Simulation summary

hybrid DFT (HSE06) predicts that Sr2VWO6 (I4/m) has a maximum local magnetic moment of 1.98 Bohr magnetons, a volume magnetization μ0M of 0.00 T and an energy change from FM to the most stable non-FM ordering of -90 meV per magnetic atom.

DFT (r2SCAN) gives CsCuFe2S4 (Cm) a volumetric mass density of 3.23 g/cc, an E_compound − E_competing phases of 56 meV per atom and a cohesive energy (E_coh) of 3.98 eV atom⁻¹.

rev-vdW-DF2 predicts that Lu4O4TeSe (Cmmm, No. 65) has a heat of formation of -3.04 eV atom⁻¹.

DFT (r2SCAN) gives EuCaO2 (R-3m, No. 166) a heat of formation of -3.09 eV atom⁻¹.

DFT (PBE) predicts that ZnI3Br (I4_122, No. 98) has a volumetric mass density of 1.08 g/cc, an E_compound − E_competing phases of 7 meV per atom and a cohesive energy (E_coh) of 1.74 eV atom⁻¹.

DFT (PBE) predicts that Sr3Na2Si5 (Cmcm, No. 63) has a total magnetic moment per atom of 0.00 μB per atom.

r²SCAN+rVV10 gives HfAg3LiSe4 (P-43m, No. 215) a volumetric mass density of 5.93 g/cc, an E_compound − E_competing phases of 93 meV per atom and a cohesive energy (E_coh) of 3.92 eV atom⁻¹.

HSEsol predicts that Zn4TeS3 (I-42m) has an atomic volume of 21.2 Å^3/atom.